When ZrCu (amorphous) is measured, the bulk modulus is 121.5 GPa (ultrasonic velocity). Calculations on CsCl-type ZrCu with r²SCAN yield a fractional change in magnetic moment per fractional change in volume of 0.56 and a modulus of hydrostatic compression of 125 GPa. Calculations on Sm₂NiMnO₆ (space group P2₁/c, no. 14) with r²SCAN+U yield a Bader partial charge averaged over Sm sites of 2.21 e, a Bader partial charge averaged over Ni sites of 1.34 e, a Bader partial charge averaged over Mn sites of 1.97 e and a Bader partial charge averaged over O sites of -1.29 e. Calculations on GaPO₄·H₂O (space group C2/c, no. 15) with r²SCAN yield a m*_h (6° off [101̄]) of 1.9 m_0, a hole effective mass along the b axis of 3.3 m_0 and a [101] hole mass of 4.6 m_0. With r²SCAN, we obtain for Sr₂HIO₆ (space group P1, no. 1) a m_e* of 0.65 m_0. Calculations on Tl₃CeBr₂Cl₆ (space group P2/m, no. 10) with r²SCAN+rVV10 yield an atomic volume of 33 Å³/atom. With HSE06, we obtain for C24H16Cu2FeI4N8 (space group P-1) a calculated bandgap of 3.1 eV. Calculations on Cs2SnAs2 (space group Ibam) with r²SCAN+rVV10 yield a VBM-referenced center of mass of the occupied As 4s partial DOS of -9.75 eV, an As 4p PDOS per atom integrated over occupied states of 4.1 and a VBM-referenced center of mass of the occupied As 4p partial DOS of -1.55 eV. Calculations on Hf3Zr7 (space group Immm) with r²SCAN yield a Hf 5d PDOS per atom integrated over occupied states of 3.0, a band center ε_5d − E_F of occupied Hf states of -1.45 eV, a Zr 4d PDOS per atom integrated over occupied states of 3.1 and a band center ε_4d − E_F of occupied Zr states of -1.45 eV. With r²SCAN, we obtain for Pb₂In(PO₄)(P₂O₇) (space group P2₁/c, no. 14) a formation energy from the elements of -2.2 eV per atom. With HSE06, we obtain for MnSnWO6 (space group P-31c) a calculated bandgap of 2.9 eV. With r²SCAN, we obtain for In₅Sb (space group Amm2, no. 38) an atomic volume of 27 Å³/atom. With r²SCAN, we obtain for Y5In4Al (space group P4/mmm) an ε_2^inter(0.5 eV) of 14, an ε_2^inter(0.75 eV) of 19, an ε_2^inter(1 eV) of 34, an ε_2^inter(1.25 eV) of 41, an ε_2^inter(1.5 eV) of 36 and an ε_2^inter(2 eV) of 26. Calculations on VPd5Cu2 (space group Pbam) with r²SCAN yield a Bader partial charge averaged over V sites of 1.26 e, a Bader partial charge averaged over Pd sites of -0.33 e and a Bader partial charge averaged over Cu sites of 0.19 e. With r²SCAN, we obtain for Na₂BO₂(OH) (space group Pnma, no. 62) an energy spacing of the two uppermost valence bands of 0.00 eV. Calculations on MgIr₆Si₄ (space group P6̄m2, no. 187) with r²SCAN yield a Bader partial charge averaged over Mg sites of 1.68 e, a Bader partial charge averaged over Ir sites of -1.18 e and a Bader partial charge averaged over Si sites of 1.34 e. With r²SCAN, we obtain for FeNiPt2 (space group I4/mmm) a Bader partial charge averaged over Fe sites of 0.91 e, a Bader partial charge averaged over Ni sites of 0.32 e and a Bader partial charge averaged over Pt sites of -0.62 e.